Calculated properties

r2SCAN meta-GGA predicts that Sc2C in P63mc has an electronic density of states near the Fermi level (within about 0.2 eV) of 0.691 states/eV per atom, a directionally averaged bare plasma frequency of 2.075 eV, an unscreened plasma energy in the basal plane of 2.416 eV, a Drude plasma energy ħω_p along the c axis of 1.116 eV, a (ρλ)_avg over directions of 22.99 10⁻¹⁶ Ω m² and a ρλ perpendicular to the c-axis of 16.95 10⁻¹⁶ Ω m².
DFT-LDA predicts that the Mg-Lu-Zn compound MgLuZn in P-62m has an electronic density of states near the Fermi level (within about 0.2 eV) of 0.673 states/eV per atom.
WC gives MgLaPdAg in R3m an electronic density of states near the Fermi level (within about 0.2 eV) of 0.583 states/eV per atom and an average Fermi velocity of 5.122 10⁵ m/s.
DFT-LDA predicts that Na2RuBr6 in Fm-3m has an electronic density of states near the Fermi level (within about 0.2 eV) of 0.556 states/eV per atom, a spin polarization near the Fermi level of -87.22 % and a largest on-site spin moment of 1.293 μB.
r2SCAN+rVV10 predicts that Ga4PAsSb2 in R3m (at 6 GPa) has an electronic density of states near the Fermi level (within about 0.2 eV) of 0.013 states/eV per atom.
DFT-LDA predicts that the molybdenum tungsten germanide MoWGe4 in Cmmm (at 6 GPa) has an electronic density of states near the Fermi level (within about 0.2 eV) of 0.251 states/eV per atom.
DFT-LDA predicts that VMoS2Se2 in P3m1 has an electronic density of states near the Fermi level (within about 0.2 eV) of 0.430 states/eV per atom, a spin polarization near the Fermi level of -22.02 % and a largest on-site spin moment of 0.584 μB.
r2SCAN meta-GGA gives the Pd-Ag compound PdAg3 in Pm-3m (remark: doubtful) an electronic density of states near the Fermi level (within about 0.2 eV) of 0.247 states/eV per atom.